First-principles data

Si5GeC2 (I-42m) | DFT (PBEsol) | density of states within about 0.4 eV of the Fermi energy: 0.176 states/eV per atom
BiLi (P4/mmm), zinc-for-lithium substitution (Zn(Li)), Zn doping level: 12.5% | DFT (r2SCAN) (remark: doubtful: differences from other cells or methods may come from unequal k-meshes, smearings or other settings) | density of states within about 0.4 eV of the Fermi energy: 0.334 states/eV per atom
Ta4Co2N (Fd-3m) | DFT (PBE) | density of states within about 0.4 eV of the Fermi energy: 0.926 states/eV per atom | DOS spin polarization near EF: -13.51 % | maximum local spin moment: 0.832 μ_B
NbSiC₂ (P3m1), scandium-for-niobium substitution (Sc(Nb)) (site 2 of 2), substituted fraction x = 1/8 | r2SCAN+D3(BJ)-ATM | density of states within about 0.4 eV of the Fermi energy: 0.296 states/eV per atom
Li₃Sb (Pm-3m), neutral lithium on the antimony site (Li(Sb)), 32-atom host supercell | revTPSS | density of states within about 0.4 eV of the Fermi energy: 0.272 states/eV per atom
Al₃CuCoIr (P4mm) | WC | density of states within about 0.4 eV of the Fermi energy: 0.302 states/eV per atom | DOS spin polarization near EF: 1.52 % | maximum local spin moment: 0.370 μ_B
Ti₅CN₄ (I4/m), tungsten-for-titanium substitution (W(Ti)) (next to 2 C and 4 N), substituted fraction x = 1/15 | DFT (PBE) | density of states within about 0.4 eV of the Fermi energy: 0.411 states/eV per atom
TaN (P-3m1) | DFT (r2SCAN) | density of states within about 0.4 eV of the Fermi energy: 0.247 states/eV per atom
Hf₂CN (P4/mmm) | DFT (PBEsol) | density of states within about 0.4 eV of the Fermi energy: 0.214 states/eV per atom
CrMoC₂ (P-3m1) | DFT (r2SCAN) | density of states within about 0.4 eV of the Fermi energy: 0.441 states/eV per atom
pyrite-type PdSe₂ | PW91 | density of states within about 0.4 eV of the Fermi energy: 0.560 states/eV per atom
Nb₂Zr (Fd-3m), neutral zirconium on the niobium site (Zr(Nb)), 24-atom host supercell | TPSS | density of states within about 0.4 eV of the Fermi energy: 1.548 states/eV per atom
MoW₂TaN₄ (P-3m1), bismuth-for-tantalum substitution (Bi(Ta)), substituted fraction x = 1/4 | rVV10 | density of states within about 0.4 eV of the Fermi energy: 0.441 states/eV per atom
TaRu3 (Pm-3m), neutral Ru-on-Ta antisite, 32-atom cell | DFT (PBE) | density of states within about 0.4 eV of the Fermi energy: 1.084 states/eV per atom
Bi₃Th₅ (P6₃/mcm), tin-for-bismuth substitution (Sn(Bi)), Sn doping level: 8.33% | DFT (PBEsol) | density of states within about 0.4 eV of the Fermi energy: 1.205 states/eV per atom
ordered Hf₀.₅Zr₀.₅N (C2/m), carbon-for-nitrogen substitution (C(N)) (next to 2 Hf and 4 Zr), C doping level: 25% | BLYP | density of states within about 0.4 eV of the Fermi energy: 0.286 states/eV per atom
MoW₂Ta₂ (I4mm), niobium-for-tantalum substitution (Nb(Ta)) (next to 4 Mo, 5 Ta and 5 W), +3% equibiaxial strain parallel to (001), Nb doping level 10% | PW91 | density of states within about 0.4 eV of the Fermi energy: 0.585 states/eV per atom
Ge7Si (R3), In substituting for Si, 1 in 4 | DFT (PBE) (remark: doubtful: the average over energy may be far from the value at the Fermi level itself, and can even change the other way) | density of states within about 0.4 eV of the Fermi energy: 0.189 states/eV per atom
Ni₅Ti (F-43m), neutral nickel vacancy (V(Ni)) (6-fold site), 24-atom host supercell | DFT (r2SCAN) (remark: doubtful) | density of states within about 0.4 eV of the Fermi energy: 1.118 states/eV per atom
NiPd₂PtSi₄ (P4mm), antimony-for-silicon substitution (Sb(Si)) (next to 4 Ni, 1 Pd, 1 Pt and 4 Si), -2.4% equibiaxial strain parallel to (001), Sb doping level 25% | DFT (r2SCAN) | density of states within about 0.4 eV of the Fermi energy: 0.396 states/eV per atom
AlGaNP (Pm), carbon-for-nitrogen substitution (C(N)) (next to 3 Al and 1 Ga), substituted fraction x = 1/8 | DFT (PBEsol) | density of states within about 0.4 eV of the Fermi energy: 0.100 states/eV per atom
NbC (I4/mmm), Ti substituting for Nb, under -0.8% of biaxial strain in the (001) plane, 1 in 16 | DFT (PBEsol) | density of states within about 0.4 eV of the Fermi energy: 0.353 states/eV per atom
AlY₂Si₂ (C2/m), (001) biaxial strain, ε∥ = +1.5% | DFT (PBE) | density of states within about 0.4 eV of the Fermi energy: 0.432 states/eV per atom
MnP-type PdSi (Pnma) | PBEsol+SOC | density of states within about 0.4 eV of the Fermi energy: 0.290 states/eV per atom
HfCo₂Si₂ (I4/mmm) | DFT-LDA | density of states within about 0.4 eV of the Fermi energy: 0.552 states/eV per atom
NiSrO₂ (Cmcm), iron-for-nickel substitution (Fe(Ni)), Fe doping level: 25% | DFT (PBEsol) | density of states within about 0.4 eV of the Fermi energy: 0.366 states/eV per atom | DOS spin polarization near EF: -23.11 % | net spin magnetic moment per cell: 3.977 μ_B | maximum local spin moment: 2.349 μ_B
D023 Al₃Zr, yttrium-for-zirconium substitution (Y(Zr)), Y doping level: 25% | DFT (r2SCAN) | density of states within about 0.4 eV of the Fermi energy: 0.266 states/eV per atom
La₅Sb₃ (P6₃/mcm) | DFT (r2SCAN) | density of states within about 0.4 eV of the Fermi energy: 0.939 states/eV per atom
Ir3Co3Al2 (P-6m2), Ni substituting for Co, 16.7% Ni | DFT (PBE) | density of states within about 0.4 eV of the Fermi energy: 1.199 states/eV per atom | DOS spin polarization near EF: -28.27 % | net spin magnetic moment per cell: 6.086 μ_B | maximum local spin moment: 1.221 μ_B
Ni₃CoSi₈ (Pmmm), neutral cobalt on the silicon site (Co(Si)) (next to 4 Ni), 24-atom host supercell | DFT (PBE) | density of states within about 0.4 eV of the Fermi energy: 0.388 states/eV per atom
SnSi₂CGe₂ (Imm2) | DFT (PBE) | density of states within about 0.4 eV of the Fermi energy: 0.220 states/eV per atom
zincblende GdO, lanthanum-for-gadolinium substitution (La(Gd)), substituted fraction x = 1/16 | DFT (r2SCAN) | density of states within about 0.4 eV of the Fermi energy: 0.283 states/eV per atom | DOS spin polarization near EF: 69.29 % | net spin magnetic moment per cell: 119.9 μ_B | maximum local spin moment: 7.014 μ_B